{"formula": "diamond-cubic Ge", "case": "vanadium on a lattice site, with the pure elements as reservoirs", "xc": "r²SCAN with HSE06 band edges", "remark": "an unsure finite-size correction; not checked against measurements", "defect formation energy with E_F halfway between the VBM and CBM [eV]": 1.48, "stable charge state q at midgap E_F [e]": -1}